Computed values

hybrid DFT (HSE06) run on ordered Sn0.25Ge0.75O2 (space group Cmmm) finished: calculated band gap = 3.36 eV
phonons alone in r²SCAN, at 300 K run on GaMg4B4N (space group P-3m1), spin-orbit: if heavy finished: phonon-limited resistivity at 300 K = 39.43 μΩ cm, mean free path of electrons at 300 K in r2SCAN, with any correction for spin-orbit coupling = 4.0 nm
DFT (r2SCAN) run on Cs4Sn2Br3Cl9 (space group P4mm) finished: calculated least direct gap = 2.65 eV
DFT (r2SCAN) run on ReDy6O12 (space group R-3) finished: bulk modulus = 160 GPa
r²SCAN+rVV10 run on chalcopyrite copper indium ditelluride(110) surface finished: surface energy = 0.47 J/m2
phonons alone in r²SCAN, at 300 K run on MgBi2Y6NaTe6 (space group P3m1) finished: mean free path of electrons at 300 K in r2SCAN = 4.9 nm
r²SCAN+U, with HSE06's ε∞ run on FeTiTaO6 (space group P42nm) finished: static dielectric constant = 56.9
self-consistent phonons (a learned potential corrected by r²SCAN+U, on DFT's structure as the potential relaxed it when warm) run on FeMn2O3 (space group P2) finished: temperature from which it is stable by SCPH in a potential corrected to r2SCAN+U = 0.0 K, anharmonicity σ, without zero-point motion, at 300 K by SCPH in a potential corrected to r2SCAN+U = 0.30, static frequency of the softest mode that doubles the cell at 300 K by SCPH in a potential corrected to r2SCAN+U = 60 cm⁻¹, static frequency of the lowest optical mode at Γ at 300 K by SCPH in a potential corrected to r2SCAN+U = 107 cm⁻¹, static frequency of the lowest optical mode at Γ, if it's polar, at 300 K by SCPH in a potential corrected to r2SCAN+U = 107 cm⁻¹, lowest static frequency in the superlattice at 300 K by SCPH in a potential corrected to r2SCAN+U = 60 cm⁻¹